According to rev-vdW-DF2, Ta(CH3NCH2)(N(CH3)2) adsorbed on Si-terminated TaSi2(10-12) has a shortest bond from adsorbate Ta to surface Si of 2.55 Å, a shortest bond from adsorbate Ta to surface Ta of 3.08 Å, a shortest bond from adsorbate C to surface Si of 1.92 Å, a shortest bond from adsorbate N to surface Ta of 2.25 Å, a longest Ta-N bond length within the adsorbate of 2.20 Å and a longest C-N bond length within the adsorbate of 1.48 Å.